Compound, Case, Method, Remark, Result
"perovskite SrTiO3:Nd,Al (2 Nd_Sr + 2 Al_Ti per 8 f.u.)", "single SQS, relaxed to zero stress", HSE06 on r2SCAN+rVV10 geometries, not checked against measurements; the frozen 4f shell biases this method, "energy of formation from the perovskites, 0.75 SrTiO3 + 0.25 NdAlO3 72.3 meV per formula unit"
zinc blende InSb, point defect Ag_{In}, hybrid DFT (HSE06), a further charge may be stable; a charge may not be stable; this method missed its lab check, lowest stable charge state q -2 e
a-Si:H with 10 at.% H (H12Si108 model), "reaction Si-Si + CH3OH → Si-OCH3 + H-Si of one molecule with one Si-Si bond, minimum from a search over such bonds", PBE0-D3(BJ) on r2SCAN+rVV10 geometries, the same calculation in r2SCAN+rVV10 missed its lab check on reaction energies; a learned potential made the glass; some cells of the glass have a lower form; includes a settling of the glass itself, "ΔE_rxn (vs. free molecule + empty glass, negative = favourable) -2.01 eV"
one Pb atom on free-standing monolayer 1H-TaS2 with O in place of one S of the upper face, -, RPBE on rev-vdW-DF2 geometries, the same calculation in r2SCAN+rVV10 missed its lab check, "E_ads at the most favorable site, referenced to the isolated atom, positive for binding 2.98 eV; relative energy of the permeation transition state (reference: isolated atom) 2.17 eV; relative energy of the deepest site (zero: adatom on pristine sheet) 0.01 eV; ΔETS for passing through the sheet (ref. adatom on pristine sheet) 5.16 eV"